r2SCAN+rVV10 run on clean (0001)-oriented α-Al2O3 slab, top Al atom (originally bonded to 3 O) carrying 1 hfac (the surface has 1 H on its O atoms), surface unit cell of 1.37 nm² finished: net Bader charge on the Al atom = 2.58 e, total net charge on the ligands (Bader) = -0.93 e, Δz of the Al atom (positive outward) = 0.38 Å, shortest surface bond of the Al atom = 1.72 Å, number of remaining Al–surface bonds = 3